Calculations on diffusion of the N self-interstitial along the (11-22) twin boundary in WC-type TaN with PBEsol (remark: not checked against measurements) yield an energy change on moving the defect from bulk TaN to the boundary (negative if energetically favourable) of -5.30 eV.